DFT results

- tetragonal FeSi2 (iron disilicide) (P4/mmm), Fe randomly substituted for Si, 6.2 per 100 lattice sites, i.e. 9% of the Si sublattice, ferromagnetic initialization, static lattice, directionally averaged: PBEsol + Kubo-Greenwood (remark: not checked against measurements; the true value may be far higher, owing to localization; the host has few or slow carriers, so it may be off severalfold; functionals differ widely on it) residual resistivity ρ_↑ of the spin channel parallel to the initial magnetic moments 570 μΩ·cm, ρ0↓ (↓ = spin antiparallel to the starting moments) 640 μΩ·cm
- Co (P63/mmc), randomly placed interstitial C atoms, 12.0 per 100 lattice sites, begun with parallel moments, atoms at rest, averaged over directions: r2SCAN + Kubo-Greenwood on PBEsol geometries (remark: not checked against measurements; functionals differ widely on it; this functional tends to overestimate metals' moments) residual resistivity ρ_↑ of the spin channel parallel to the initial magnetic moments 120 μΩ·cm, ρ0↓ (↓ = spin antiparallel to the starting moments) 160 μΩ·cm
- CoAl (Pm-3m), randomly placed Co atoms on Al sites, 11.8 per 100 lattice sites, or 24% of the Al sites, begun with parallel moments, atoms at rest, averaged over directions: r2SCAN + Kubo-Greenwood on PBEsol geometries (remark: not checked against measurements; functionals differ widely on it; this functional tends to overestimate metals' moments) residual resistivity ρ_↑ of the spin channel parallel to the initial magnetic moments 51 μΩ·cm, ρ0↓ (↓ = spin antiparallel to the starting moments) 2000 μΩ·cm